Calculated properties

[DFT (r2SCAN)] Ca2O4Ti (#62): valence band edge slope dE_v/dT at 300 K with fixed lattice parameters = 0.36 meV/K, zero-point renormalization of the valence band maximum at fixed lattice parameters = 311 meV, valence band edge shift at 300 K (fixed lattice) = 367 meV
[DFT (r2SCAN)] strontium dialuminate (#15): valence band edge slope dE_v/dT at 300 K with fixed lattice parameters = 0.68 meV/K, zero-point renormalization of the valence band maximum at fixed lattice parameters = 498 meV, valence band edge shift at 300 K (fixed lattice) = 617 meV
[DFT (r2SCAN)] O3SrZn2 (#71): valence band edge slope dE_v/dT at 300 K with fixed lattice parameters = 0.19 meV/K, zero-point renormalization of the valence band maximum at fixed lattice parameters = 203 meV, valence band edge shift at 300 K (fixed lattice) = 226 meV
[DFT (r2SCAN)] 1T-zirconium diselenide: temperature coefficient of the conduction band edge at 300 K (fixed lattice) = -0.04 meV/K, zero-point renormalization of the conduction band minimum at fixed lattice parameters = -28 meV, conduction band edge shift at 300 K (fixed lattice) = -30 meV